We ran r2SCAN meta-GGA on a neutral V$_{Rh}$ center in calcium rhodium oxide (CaRh$_3$O$_4$) (Pm$\bar{3}$n, No. 223) (32 atoms per supercell, pure elements as reference) and found that its formation energy E$_f$ is 1.52 eV.
We ran PET-MAD-S 1.6 (machine-learned potential) on the (110) surface of MgScRhPd (F-43m) (11.2 Å film) and found that its surface formation energy is 1.54 J/m2.
When the (100) surface plane of barium gold selenide (Ba$_2$AuSe) (Cmcm, No. 63) (11.3 Å thick) is calculated with DFT (PBEsol), the surface formation energy is 0.62 J/m2.
When a neutral V$_{La}$ center in La-Ni-Au compound LaNi$_4$Au (P$\bar{6}$m2, No. 187) (36-atom simulation cell) is calculated with BEEF-vdW (remark: doubtful: the average over energy may be far from the value at the Fermi level itself, and can even change the other way), the density of electronic states g(E) within roughly 0.4 eV on either side of the Fermi level is 1.067 states/eV per atom.
We ran r2SCAN meta-GGA on a Fe$_{Ni}$ center (site 3 of 4) in Ca-Y-Ni compound CaY$_3$Ni$_8$ (Cm, No. 8) (1-in-24 replacement) and found that its density of electronic states g(E) within roughly 0.4 eV on either side of the Fermi level is 0.705 states/eV per atom, its spin polarisation in the vicinity of the Fermi level is -15.21 %, its M$_{tot}$ per cell is 3.885 μB and its largest atomic spin magnetic moment is 2.874 μB.
We ran AM05 on the Ti-Ag compound Ti$_3$Ag$_4$ (I4/mmm, No. 139) and found that its density of electronic states g(E) within roughly 0.4 eV on either side of the Fermi level is 0.698 states/eV per atom, its spin polarisation in the vicinity of the Fermi level is 7.31 % and its largest atomic spin magnetic moment is 0.544 μB.
We ran r2SCAN meta-GGA on titanium manganese gallium carbide (TiMnGaC) (P6$_3$mc, No. 186) and found that its total magnetic moment per atom is 0.57 μB/atom.
We ran DFT (PBEsol) on the (110) surface plane of titanium aluminum antimonide (Ti$_4$AlSb) (C2/m, No. 12) (6.8 Å thick) and found that its surface formation energy is 2.06 J/m2.
We ran LAK on ScTa2Al4 (I4/mmm) and found that its density of electronic states g(E) within roughly 0.4 eV on either side of the Fermi level is 0.395 states/eV per atom.
When an O$_{F}$ center in barium hexafluoroplumbate(IV) (BaPbF$_6$) (R$\bar{3}$m, No. 166) (doped with 4.17% oxygen) is calculated with PBE0-1/3, the calculated width of the largest electronic gap close to E$_F$ is 6.085 eV, the calculated highest occupied to lowest unoccupied eigenvalue gap is 6.085 eV, the M$_{tot}$ per cell is 1 μB and the largest atomic spin magnetic moment is 0.917 μB.
We ran DFT (PBEsol) on Mg8S3O2SeTe2 (Pmm2) and found that its atomic volume is 21.7 Å^3/atom.
When Pb substituting for Sb in SrZn3Sb3 (R-3) (1 in 12) is calculated with HSE06 hybrid DFT, the density of electronic states g(E) within roughly 0.4 eV on either side of the Fermi level is 0.294 states/eV per atom.
We ran PET-OMAD-S (machine-learned potential) on the (100) surface of Rb2PdH4 (P42/mnm) (11.6 Å film) and found that its surface formation energy is 0.20 J/m2.
We ran DFT (PBEsol) on In$_5$NP$_3$As (Cm, No. 8) and found that its lowest zone-center optical phonon frequency (negative if imaginary) is 45.77 cm⁻¹.
When Ba2BiAs5 (Cm) is calculated with MACE-MPA-0 (machine-learned potential), the atomic volume is 29.9 Å^3/atom.
We ran r²SCAN+D3(BJ)-ATM on an In$_{Ge}$ center in YZnGeN$_3$ (Cc, No. 9) (1-in-6 replacement) and found that its calculated width of the largest electronic gap close to E$_F$ is 2.158 eV and its calculated highest occupied to lowest unoccupied eigenvalue gap is 0.208 eV.
When the (001) surface plane of LuMoO$_4$Cl (P$\bar{1}$, No. 2) (13.0 Å thick) is calculated with r2SCAN meta-GGA, the E$_{vac}$ − E$_{VBM}$ is 8.30 eV.
We ran r2SCAN meta-GGA on the (110) surface plane of Ca-Mg-Y compound Ca$_5$Mg$_4$Y (P4/mmm, No. 123) (5.5 Å thick) (remark: doubtful) and found that its density of electronic states g(E) within roughly 0.2 eV on either side of the Fermi level is 0.968 states/eV per atom.
We ran MACE-MPA-0 (machine-learned potential) on the tetragonal Co2ErSi2 (100) surface (I4/mmm, #139) (3.8 Å slab) and found that its surface formation energy is 1.90 J/m2.
We ran HSE06 hybrid DFT on the (11$\bar{2}$0) surface plane of Mg-Ir-Zn compound MgIr$_2$Zn$_6$ (R$\bar{3}$m, No. 166) (3.6 Å thick) (remark: doubtful) and found that its density of electronic states g(E) within roughly 0.2 eV on either side of the Fermi level is 0.319 states/eV per atom.
When a slab cut parallel to the (0001) plane of Ti-W compound Ti$_3$W$_4$ (parent-cubic {111} orientation, with a thickness of about 13 Å) is calculated with MS-PBEl, the calculated bandgap is 0.00 eV.
When the (010) surface plane of barium copper bismuth selenide (BaCuBiSe$_3$) (P2$_1$/m, No. 11) (8.3 Å thick) is calculated with AM05 (remark: doubtful: it includes the strain energy of another functional's geometry), the surface formation energy is 0.46 J/m2.
When a neutral Ge vacancy (site 1 of 3) in SnGe5Te6 (Pm) (24-atom cell, from the pure elements) is calculated with r2SCAN meta-GGA (remark: doubtful), the formation energy E$_f$ is 0.44 eV.
We ran GFN1-xTB (tight binding) on a B$_{Si}$ center (next to 6 Si) in GeSi$_7$ (R$\bar{3}$m, No. 166) (1-in-28 replacement) and found that its density of electronic states g(E) within roughly 0.4 eV on either side of the Fermi level is 0.729 states/eV per atom.